Computed values

When indium diffusion by exchange with a vacancy in cubic cobalt disilicide (Fm-3m) (substituting for Si, as a complex with a vacant Si site) is calculated with RPBE on r²SCAN geometries (remark: the same calculation in r2SCAN missed its lab check; may not be converged with the cell's size), the Q at fixed vacancy concentration is 0.97 eV.
When Cu_i–Zr_Hf in m-hafnium(IV) oxide (charge +2, spin 1/2, about C1 symmetry, nucleus: Hf with 7 O at 2.04 to 2.23 Å and 1 Cu at 2.55 Å, 2.55 Å from the atom with the most spin, the higher in isotropic coupling's size of 2 such) is calculated with r²SCAN on HSE06 geometries (remark: hardly checked against measurements for such a metal; the isotropic part lacks core polarization), the isotropic hyperfine coupling constant of ¹⁷⁷Hf is -5.87 MHz and the ¹⁷⁷Hf anisotropic hyperfine parameter b (A∥ = a + 2b) is -0.32 MHz.
We ran PBEsol on HSE06 geometries on Zr_Al–O_N in wurtzite aluminium nitride (charge 0, spin 1, about Cs symmetry, nucleus: Al with 4 N at 1.87 to 1.91 Å, 2.9 Å from the atom with the most spin, mean of 2 alike) (remark: the ground state is unsure) and found that its ²⁷Al C_Q is -2.50 MHz and its Voronoi atomic spin population ρ is 0.053 electrons.
When O_i–Hf_Si in beta-trisilicon tetranitride (total magnetization (μB): 1 for q = -1, 0 for q = -2, metastable minimum for q = -1) is calculated with HSE (remark: one charge is never the lowest (negative U); such energies were too low in their lab check), the vertical transition energy for radiative electron capture, initial charge state -1 is 2.94 eV, the E_abs for electron photoemission to the conduction band from q = -2 (vertical) is 4.78 eV, the vertical PL energy, valence band hole captured by the defect at q = -2 is 0.99 eV and the vertical photoionisation energy for hole release from charge state -1 is 2.82 eV.
When the gas-phase reaction Si(CH3)3(OCH3) + SiCl(OSiH3)3 → SiCl(CH3)3 + Si(OCH3)(OSiH3)3 (second reactant: a molecular model of a chloride; surface modeled: silica) is calculated with transition-state theory with Eckart tunneling on r²SCAN-D4//ωB97X-D3(BJ) (remark: not checked against measurements; part of the path wasn't followed, so the barrier may be higher; a lower saddle may exist), the log10 rate constant (cm3 molecule-1 s-1, 100 °C, high-P limit) is -31.8, the log10 rate constant (cm3 molecule-1 s-1, 200 °C, high-P limit) is -28.7, the log10 rate constant (cm3 molecule-1 s-1, 300 °C, high-P limit) is -26.6 and the log10 rate constant (cm3 molecule-1 s-1, 400 °C, high-P limit) is -25.1.
We ran r²SCAN+rVV10//rev-vdW-DF2 on Si3H8 adsorbed on (111)-oriented, Ni/Si-terminated NiSi after prior adsorption of 2.6 PF3 per nm² (in-plane cell area 1.16 nm²) (remark: the same calculation in rev-vdW-DF2 missed its lab check on clean surfaces; an adsorbed state may be short-lived) and found that its adsorption energy ΔE_ads (exothermic negative) is -0.56 eV and its ΔE_ads relative to the clean surface (positive = weaker adsorption) is 0.07 eV.
When germanium-doped rocksalt ZnO, dopant site fraction 2.08%, compensating cation-vacancy site fraction 2.08% (no applied stress, one SQS realization with cell contents Zn46GeO48) is calculated with DFT-LDA (remark: the same calculation in r2SCAN+rVV10 missed its lab check), the total energy relative to the wurtzite structure is 170.5 meV per formula unit.
We ran HSE06 on r²SCAN geometries on a metal with a share of the trapped electrons at an O vacancy (charge 0) in amorphous In-Ga-Zn-O (In:Ga:Zn = 10:1:1) (remark: such values missed their lab check, which had only other elements; a learned potential made the glass; some sites may ionize in a larger cell; some sites include a lasting rearrangement of the glass) and found that its unsigned ¹¹⁵In QCC (C_Q), avg. of 42 In sites is 210 MHz, its minimum magnitude of the ¹¹⁵In quadrupolar coupling constant C_Q over 42 In sites is 66 MHz, its magnitude of the ¹¹⁵In NQCC C_Q, highest of 42 In-occupied sites is 371 MHz, its 1σ scatter of absolute ¹¹⁵In C_Q values over 42 sites occupied by In is 81 MHz, its ¹¹⁵In NMR quadrupolar coupling magnitude abs(C_Q), averaged over the 7 sites with 3 In–O bonds each is 289 MHz and its ¹¹⁵In NMR quadrupolar coupling magnitude abs(C_Q), averaged over the 24 sites with 4 In–O bonds each is 200 MHz.
When Mn at the Ru/Ti coincidence interface (Ru(0001) ∥ Ti(0001)) (one solute atom per 1.01 nm², with Ti strained 2.2% and 2.2% to fit a 16:13 surface-cell match at 13.9° rotation) is calculated with GGA-PBEsol (remark: not checked against measurements; an idealized interface, with no sites tried inside the Ti), the minimum segregation energy over all sites, relative to a substitutional site in bulk Ru (negative if bound) is -0.04 eV.
We ran transition-state theory on ωB97M-V//r²SCAN+rVV10 on the ligand transfer F* + BBr3 → Br* + BFBr2, which hands Br to a top La atom (originally bonded to 9 F) on LaF3(0001) surface (surface area of 1.33 nm² per cell) (remark: r2SCAN+rVV10 missed its lab check on barriers; a lower path may exist) and found that its base-10 logarithm of the forward rate constant in s⁻¹ at 150 °C, with the adsorbed state as the initial state is 4.5, its base-10 logarithm of the forward rate constant in s⁻¹ at 250 °C, with the adsorbed state as the initial state is 6.1 and its base-10 logarithm of the forward rate constant in s⁻¹ at 350 °C, with the adsorbed state as the initial state is 7.2.
We ran HSE on the oxygen-vacancy–hydrogen complex near the interface of o-Hf0.5Zr0.5O2(100) grown on a-SiO2 (0.3 Å from interface 2, on the orthorhombic Hf0.5Zr0.5O2 side) (remark: one site in one model; the passivant doesn't stay bonded at the defect; includes a wider rearrangement of the stack; its depth differs with its charge; not checked against measurements) and found that its binding energy (positive if bound) relative to a free H atom (Fermi level at the CBM of orthorhombic Hf0.5Zr0.5O2) is 0.64 eV.
When MoO2I2* → MoO2I* + I* on Mo(321) already carrying 12.6 × 10¹⁴ NH/cm² (in-plane cell area 1.11 nm²) is calculated with rev-vdW-DF2 (remark: this method missed its lab check on clean surfaces' barriers), the E_a,app (from the gas-phase reactant) is -3.63 eV and the TS energy shift, covered minus clean surface, gas-referenced is 3.24 eV.
When Ca on Zn's site in ZnInGaO4 (R3m) (ordered model, neutral, 1e20 defects/cm³) is calculated with PBEsol (partly with r²SCAN force constants) + T-matrix and Boltzmann transport (remark: the same calculation in r2SCAN missed its lab check; the real, disordered material conducts heat much less well), the average phonon-defect relaxation rate 1/τ at 0.5 THz, force-constant change only is 0.037 ns⁻¹, the average phonon-defect relaxation rate 1/τ at 1 THz, force-constant change only is 0.63 ns⁻¹ and the average phonon-defect relaxation rate 1/τ at 1.5 THz, force-constant change only is 5.3 ns⁻¹.
We ran ωB97M-V//ωB97X-D3(BJ) on the gas-phase oxidative addition Ir(hfac)(CO)2 + N2H4 → Ir(hfac)(NH2)2(CO)2 (hfac: hexafluoroacetylacetonate) (remark: spin-contaminated) and found that its Eckart-barrier tunneling enhancement factor at the highest saddle point at 100 °C is 1.4, its Eckart-barrier tunneling enhancement factor at the highest saddle point at 200 °C is 1.2, its Eckart-barrier tunneling enhancement factor at the highest saddle point at 300 °C is 1.1 and its Eckart-barrier tunneling enhancement factor at the highest saddle point at 400 °C is 1.1.
When an O atom (neighbours Ga at 1.89 Å (which has 4 O), Ga at 1.92 Å (4 O), Ga at 1.96 Å (4 O); H at 2.20 Å; 1.86 Å from the defect) at an O vacancy holding one H (charge +1; as H on metal; the missing O was bonded to 3 Ga; nearest metals Ga at 1.8 Å, Ga at 1.9 Å, Ga at 2.2 Å, Ga at 3.6 Å and Ga at 3.8 Å) in amorphous InGaO_x (In/Ga = 1/5) is calculated with r²SCAN (remark: not checked against measurements; a learned potential made the glass; without the cell's charged background, about 0.2 eV higher per unit of positive charge; with the core hole its sign may differ), the initial-state O 1s core-level shift (CLS) from the mean O binding energy in the defect-free film is 0.41 eV and the O 1s binding energy shift in the initial-state approximation, relative to the same atom without the defect is 1.06 eV.
We ran optB88-vdW//rev-vdW-DF2 on SiH3SiHSiH3 adsorbed on Si-terminated TaSi2(10-12) precovered with 6.5 I per nm² (1.53 nm² cell) (remark: the same calculation in rev-vdW-DF2 missed its lab check on clean surfaces; the surface itself rearranges; the layer rearranges into a higher form than its reference, and a lower one may exist; an adsorbate has partly split; the search may have missed a lower arrangement of the layer) and found that its formation energy (reference species: SiH4(g), H2(g)) is 0.82 eV.
We ran DLPNO-CCSD(T)/CBS//B3LYP-D4 plus ωB97M-V/SMD solvation on Si-O bond breaking by HF(aq) in SiO2 modeled as a Si(OH)F2-OSiH3 cluster (microsolvated by 4 extra waters, 1 mol/L etchant, associative route) (remark: this method missed its lab check; the change with temperature is unreliable) and found that its log10 of the reaction rate per bond in 1/s from the Eyring equation at 80 °C with 1 M etchant is 4.0.
When a bilayer of GaSe-type Ga2SSe (S-Ga-Ga-Se from the bottom) on PtSe2 in AbC AbbA stacking (sites lettered from the bottom, anions in capitals, strained to a common lattice) is calculated with r²SCAN+rVV10 (remark: not checked against measurements), the interlayer distance between facing atomic planes is 3.104 angstrom, the out-of-plane potential difference (top minus bottom, in vacuum) is 353.6 mV, the interlayer shear mode of rigid layers is 15.3 cm-1, the interlayer breathing frequency ω_LB in the rigid-layer model is 23.5 cm-1 and the electron transfer between the layers (positive when the upper layer gains electrons) is -3.67 ×10¹² cm⁻².
We ran ωB97M-V/C-PCM//B3LYP-D4 on the aqueous cleavage of the Ge-Si bond of Ge(OH)3-SiH3 (a cluster model of SiGe) by acid hydrolysis with H3O⁺ (3 further explicit waters, etchant at 1 mol/L, dissociative path) (remark: this method missed its lab check; probably too high, as the hydronium must stay beside the bond) and found that its reactant-complex free energy at 25 °C, referenced to the free reactants is 11.8 kJ/mol, its ΔG(TS1) relative to the separated reactants, Ge-Si bond breaking with H transfer, 25 °C is 229.7 kJ/mol, its Gibbs free energy of the intermediate (bond cleaved, nothing in its place) relative to the separated reactants at 25 °C is 168.2 kJ/mol and its free energy of the product complex with respect to the isolated reactants at 25 °C is 32.7 kJ/mol.
We ran ωB97M-V//ωB97X-D3(BJ) on the gas-phase ion-pair formation e⁻ + ScCl3(PMe3) → ScCl3⁻ + PMe3⁺ + e⁻ (remark: not checked against measurements) and found that its thermochemical threshold at 0 K is 7.41 eV.
We ran r²SCAN+rVV10 on Al-substituted polar orthorhombic ZrO2 with Al on 12.5% of cation sites and 3.12% of the O sites vacant to compensate it (+2% biaxial strain relative to the polar phase's (001) plane, lowest-energy orientation for this phase, one Zr28Al4O62 SQS cell) (remark: the best-oriented polar phase is strongly distorted) and found that its V per cation is 34.07 Å^3 and its in-plane film stress, averaged over the two in-plane directions (tensile > 0) is 4.5 GPa.
When an O atom (bonded to 2 Ga and 1 Zn; 3.59 Å from the defect) at interstitial H (charge -1; as H on metal; nearest metals Ga at 1.7 Å, Zn at 1.9 Å, Zn at 2.6 Å, Ga at 3.1 Å and Ga at 3.3 Å) in amorphous In-Ga-Zn-O (In:Ga:Zn = 1:4:1) is calculated with HSE06 on r²SCAN geometries (remark: such values missed their lab check; a learned potential made the glass; usually not the lowest form at this charge), the ¹⁷O C_Q is 4.96 MHz.
We ran r²SCAN with a full core hole on an O atom (neighbours Ga at 1.87 Å (which has 4 O), Ga at 1.95 Å (5 O), Zn at 1.96 Å (4 O)) in amorphous In-Ga-Zn-O (In:Ga:Zn = 1:3:2) (pristine, quenched model 6, 1 eV broadening, energies calibrated against the measured ZnO peak) (remark: not checked against measurements; a learned potential made the glass) and found that its X-ray absorption cross-section σ at O K-edge peak 1 of 3 is 1.18 Mb, its O K-edge XANES peak height (absolute cross section, 2nd of 3 peaks) is 1.02 Mb and its σ_abs at the 3rd of 3 O K-edge peaks is 0.72 Mb.
When a Si dangling bond (backed by three Si) (charge -1; 0.5 Å into the Si from the interface; nearest its centre are Si at 0.0 Å, Si at 2.3 Å and Si at 2.4 Å) in a stack of SiO2-covered Si(001) is calculated with PBEsol on HSE06 geometries (remark: atoms' shifts narrowly missed their lab check; one small model of the interface), the defect-induced O 1s BE shift in the initial-state approximation (one atom, 3.6 Å from the defect center) is -0.36 eV, the defect-induced Si 2p core-level binding energy shift (initial-state approximation, mean of 2 atoms at 3.7 Å from the defect centre) is -0.42 eV, the defect-induced Si 2p core-level binding energy shift (initial-state approximation, mean of 2 atoms at 3.8 Å from the defect centre) is -0.41 eV, the defect-induced O 1s BE shift in the initial-state approximation (one atom, 3.8 Å from the defect center) is -0.38 eV, the initial-state Si 2p core-electron binding energy shift (ΔCEBE) induced by the defect on one atom lying 3.9 Å from its centre, the lower in value of 2 classes at that radius is -0.39 eV and the initial-state ΔBE(Si 2p) due to the defect (single atom, higher ΔBE of 2 site types 3.9 Å from defect center) is -0.27 eV.
We ran RPBE//r²SCAN+rVV10 on the reaction Ga* + 3 HCl(g) + PEt3(g) → Ga vacancy holding 3 H + GaCl3(PEt3)(g) at a top Ga atom (originally bonded to 3 O) on clean β-Ga2O3(010) surface (surface area of 1.37 nm² per cell) (remark: not checked against measurements; the surface is metastable, as it has a lower form) and found that its overall reaction energy, normalised to the number of atoms removed is -5.12 eV.
We ran ωB97M-V/SMD//B3LYP-D4 on the aqueous cleavage of the Si-C bond of Si(OH)3-CH3 (a cluster model of a low-k organosilicate) by water (2 further explicit waters, in pure water, direct path with no adduct) (remark: this method missed its lab check) and found that its gas-phase electronic energy component of the Gibbs free energy of activation at 25 °C is 138.8 kJ/mol, its continuum solvation contribution to the Gibbs energy of activation at 25 °C is 18.0 kJ/mol, its ZPE contribution to ΔG‡ at 25 °C is 7.7 kJ/mol, its thermal enthalpy contribution to the Gibbs free energy of activation at 25 °C is -8.7 kJ/mol and its entropic contribution (−TΔS‡) to the Gibbs free energy of activation at 25 °C is 60.5 kJ/mol.
We ran optB88-vdW//rev-vdW-DF2 on NH2* → NH* + H* on Si-terminated tetragonal MoSi2(112) with 16.9 preadsorbed Si atoms/nm² (in-plane cell area 1.24 nm²) (remark: the same calculation in rev-vdW-DF2 missed its lab check on clean surfaces' barriers; the surface itself rearranges; the layer rearranges into a lower form than its reference; the layer has a lower arrangement that the search missed; counts from the reactant's rearranged layer) and found that its forward barrier E_a,fwd, referenced to the adsorbed reactant is 1.26 eV.
When an O atom (bonded to 1 In, 1 Ga and 1 Zn; 3.99 Å from the defect) at interstitial H (charge -1; as H on metal; nearest metals Zn at 1.7 Å, In at 1.9 Å, Zn at 2.9 Å, Zn at 3.4 Å and Ga at 3.5 Å) in amorphous In-Ga-Zn-O (In:Ga:Zn = 2:1:3) is calculated with r²SCAN (remark: such values missed their lab check; a learned potential made the glass; usually not the lowest form at this charge; includes a lasting rearrangement of the glass), the ¹⁷O C_Q is 4.58 MHz and the η_Q is 0.85.
We ran HSE on Pt on Si's site next to interstitial Li in diamond cubic Si (Fd-3m) (charge -1, spin 1, about Cs symmetry, nucleus: Si with 4 Si at 2.35 to 2.37 Å, 3.7 Å from the atom with the most spin, mean of 2 alike) (remark: the ground state is unsure; sensitive to the k-mesh; rough, as it's sensitive to the k-mesh; the isotropic part lacks core polarization) and found that its isotropic part of the ²⁹Si hyperfine tensor is -19.9 MHz and its A_dip(²⁹Si) (A∥ = A_iso + 2A_dip) is -2.05 MHz.
We ran r²SCAN on an O vacancy near the interface of HfO2/SiO2 on Si(001) (model 2) (2.8 Å into the amorphous SiO2 from interface 3, the second interface of SiO2 with HfO2, at a site bonded to 2 Si, Fermi level at the VBM of Si, against O2 molecules) (remark: one site in one model; not converged with the cell's size; not checked against measurements) and found that its defect formation energy in charge state +2 is 7.54 eV.
When an ordered monolayer of the carboxylic acid C7H6O2 (R-COOH → RCOO* + ½ H2, R = phenyl) on bare WC(0001), ending in W (areal density 3.9 nm⁻², 2-molecule supercell) is calculated with optB88-vdW on rev-vdW-DF2 geometries (remark: not checked against measurements; a carboxylate has bent over, and binds through its carbon too; a ring has leant over, and binds through its carbons), the SAM formation energy per molecule vs the unfunctionalized surface and gas-phase precursor (negative if exothermic) is -2.87 eV.
When a surface O atom (bonded to 2 H and Ta; donating an H bond to O; 2.0 Å below the adsorbate-free surface's top heavy atom) beside reacted SiCl4 (split into Cl3Si (on O) and Cl (with no bond to the surface)) on am-Ta2O5 with a surface OH concentration of 4.7 per nm² (adsorption density 0.79 nm⁻²) is calculated with r²SCAN on r²SCAN+rVV10 geometries (remark: one small patch, and a learned potential made the glass; the surface is metastable, as it has a lower form; other products may be lower), the Bader effective charge of oxygen in the ground state is -1.28 e and the Bader charge of O with the core hole (hole charge included) is -0.85 e.